Calculated properties

hexagonal lanthanum(III) oxide, carbon atom occupying an oxygen lattice site (C_{O}), net spin 1 μB at charge +3 and 2 μB at charge +2, in a metastable form at charge +3 by DFT-HSE06 (remark: one charge is never the lowest (negative U); the host also self-traps holes; such barriers missed their lab check, and real ones can be far lower) -> hole capture barrier Eb (classical, CCD, initial charge state q = +2) 0.15 eV, activation barrier for capture of a hole at charge +2, Marcus model 0.14 eV
amorphous In-Ga-Zn oxide (In:Ga:Zn = 2:3:1), O atom (bonded to 1 In and 2 Ga; 3.46 Å from the defect) at interstitial H (charge -1; as a hydroxyl; nearest metals Ga at 2.5 Å, In at 2.6 Å, In at 2.7 Å, In at 3.0 Å and In at 3.2 Å) by DFT-r2SCAN (remark: such values missed their lab check; a learned potential made the glass; it may ionize in a larger cell; metals trap two of the electrons, and in HSE06 such forms are almost never as stable as charge +1) -> C_Q(¹⁷O) 4.40 MHz, quadrupole asymmetry parameter η 0.71
sphalerite (zinc(II) sulfide), arsenic interstitial defect (As_{i}) by r²SCAN with HSE06 band edges (remark: a lower state may be missing; a further charge may be stable; the guest may have taken a host atom's site) -> most positive thermodynamically stable charge state 3 e
gaseous WO2(OMe)2, name: dimethoxodioxotungsten by binary-encounter-Bethe (BEB) theory on G0W0 levels//ωB97X-D3(BJ) (remark: not checked against measurements) -> k_ion (Maxwellian electrons, kBT = 2 eV) 2.2e-16 m³/s, k_ion (Maxwellian electrons, kBT = 3 eV) 2.2e-15 m³/s, k_ion (Maxwellian electrons, kBT = 5 eV) 1.7e-14 m³/s, k_ion (Maxwellian electrons, kBT = 10 eV) 1e-13 m³/s
monoclinic HfO2 (space group P21/c), Sc on Hf's site next to Sc on Hf's site, charge 0, atom: O with 1 O at 1.49 Å, 2 Hf at 2.20 Å and 1 Sc at 2.26 Å, 2.3 Å from the defect by r²SCAN ΔSCF (remark: such values missed their lab check) -> initial-state O 1s binding-energy shift with respect to the corresponding site in the pristine crystal 2.77 eV
Ru(CH2CHCHCH2)(CO)3 on O/Ru(0001) at an O precoverage of 10.1 atoms/nm², 1.59 nm² cell by r²SCAN+rVV10//rev-vdW-DF2 (remark: the same calculation in rev-vdW-DF2 missed its lab check on clean surfaces; a ligand is bound by another atom than usual) -> adsorption energy ΔE_ads (exothermic negative) -2.22 eV, ΔE_ads relative to the clean surface (positive = weaker adsorption) 2.66 eV
pristine Cu(100) surface, reaction MoCl5 → MoCl4* + Cl* (dissociative adsorption), 1.01 nm² cell by RPBE//r²SCAN+rVV10 (remark: not checked against measurements) -> precursor-state adsorption energy before reaction (negative = bound) -1.50 eV, energy of reaction, from isolated reactants to product -1.61 eV
amorphous In-Zn-O with In:Zn = 1:5, O atom (bonded to 2 In and 2 Zn; 3.37 Å from the defect) at an O vacancy holding two H (charge +2; as one H on metal and a hydroxyl; the missing O was bonded to 4 Zn; nearest metals Zn at 1.9 Å, Zn at 2.0 Å, Zn at 2.2 Å, Zn at 2.4 Å and Zn at 2.7 Å) by DFT-r2SCAN (remark: such values missed their lab check; a learned potential made the glass) -> C_Q(¹⁷O) -2.39 MHz, quadrupole asymmetry parameter η 0.46
amorphous phase of In-Ga-Zn-O with 3:1:1 cation stoichiometry, O atom (bonded to 2 In and 2 Zn; 2.59 Å from the defect) at an O vacancy (charge 0; the missing O was bonded to 2 In and 2 Zn; nearest metals In at 1.6 Å, In at 1.8 Å, Zn at 2.3 Å, Zn at 2.5 Å and Zn at 3.2 Å) by LAK on r²SCAN geometries (remark: such values missed their lab check; a learned potential made the glass; includes a lasting rearrangement of the glass) -> C_Q(¹⁷O) -1.87 MHz
Al7BN8 (space group Cm, monoclinic), vanadium atom occupying a boron lattice site, an ordered alloy by DFT-r2SCAN -> number of unpaired electrons in the +2 charge state 0.0, number of unpaired electrons in the +1 charge state 1, number of unpaired electrons in the 0 charge state 2, number of unpaired electrons in the -1 charge state 3, V site-projected magnetic moment inside the PAW augmentation sphere, defect charge +1 0.97 μB, V site-projected magnetic moment inside the PAW augmentation sphere, defect charge 0 1.81 μB
(101)-oriented alpha-cristobalite SiO2 with a silanol number of 4.9 OH/nm2 (all single silanols), reaction Mg-O-H* + AlMe3 → Mg-O-AlMe2* + CH4 (next cycle's ligand exchange; following O-H* + MgCp2 → O-Mg(C5H5)* + CpH and then O-Mg(C5H5)* + H2O → O-Mg(OH)* + CpH; the grafted Mg is bonded to two O and one OH of the surface), 1.63 nm² cell by HSE06-D3(BJ)//r²SCAN+rVV10 (remark: r2SCAN+rVV10 missed its lab check on barriers; the reference surface relaxed to a lower form; the starting fragment isn't quite the equation's; the surface rearranged as it relaxed) -> transition-state energy relative to the separated reactants -0.34 eV, Ea,rev (from adsorbed products) 1.24 eV
MoI3(ads) → MoI2(ads) + I(ads) on Si-terminated Mo5Si3(110) by RPBE//rev-vdW-DF2 (remark: this method puts whole depositions too far uphill) -> surface reaction energy ΔE, each adsorbate in its own cell -0.35 eV